Computed values

* LaRh2Bi2 in P4/nmm: r²SCAN calculated density 10.7 g/cm³
* CaFe2B6 in Immm: r²SCAN elastic stiffness C11 433 GPa, elastic stiffness C12 105 GPa, elastic stiffness C13 68.8 GPa, elastic stiffness C22 302 GPa, elastic stiffness C23 145 GPa, elastic stiffness C33 477 GPa
* Hf3RhC in Cmcm, no. 63: r²SCAN mean net atomic charge of Hf from Bader analysis 1.49 e, mean net atomic charge of Rh from Bader analysis -2.21 e, mean net atomic charge of C from Bader analysis -2.26 e
* Y8GeTe3S3 in R-3m, no. 166: HSE06 calculated energy gap including spin-orbit interaction 0.00 eV
* KCuScF6 in C2, no. 5: r²SCAN+U magnetic moment 0.11 μB per atom
* CoNi2 in C2/m: r²SCAN intraband plasma frequency 5.93 eV, square root of the mean-square Fermi velocity 3.40 ×10⁵ m/s, figure of merit ρ_0λ 7.53 ×10⁻¹⁶ Ω m², ħω_p,min 5.34 eV, maximum plasma frequency 6.75 eV, ρ × λ (best axis) 5.20 ×10⁻¹⁶ Ω m²
* CaIn2Bi in I-4m2, no. 119: r²SCAN+rVV10 perceptual lightness L* 88, CIE 1976 a* coordinate 1, b* value 3, C*_ab 3
* Na5CuO2Se in P4/mmm, no. 123: r²SCAN bandgap pressure coefficient α_P 63.1 meV/GPa, calculated volumetric deformation potential of the energy gap -2.47 eV, calculated derivative of the smallest direct gap with respect to ln V -2.85 eV, K 39.1 GPa
* La2Ni4RhSb3 in P-4m2, no. 115: r²SCAN V_zz(La) -0.94 ×10²¹ V/m², lanthanum electric field gradient (EFG) asymmetry parameter 0.41, La NQCC (absolute value) 4.70 MHz, highest La NQR frequency 0.989 MHz, V_zz(Rh) 2.76 ×10²¹ V/m², rhodium electric field gradient (EFG) asymmetry parameter 0.00
* RhIrAl4 in C2/m, no. 12: r²SCAN average Bader volume of Rh 26.6 Å^3, average Bader volume of Ir 31.2 Å^3, average Bader volume of Al 6.5 Å^3
* CsC4O2N2H3S in C2/m, no. 12: r²SCAN hull distance 74 meV per atom, cohesive energy E_c 4.93 eV per atom, calculated density 2.50 g/cm³
* Ra2CrTaO6 in Fm-3m: r²SCAN+U V_zz(Ra) -0.022 ×10²¹ V/m², radium electric field gradient (EFG) asymmetry parameter 0.00, V_zz(Cr) 0.019 ×10²¹ V/m², chromium electric field gradient (EFG) asymmetry parameter 0.00, Cr NQCC (absolute value) 0.068 MHz, highest Cr NQR frequency 0.034 MHz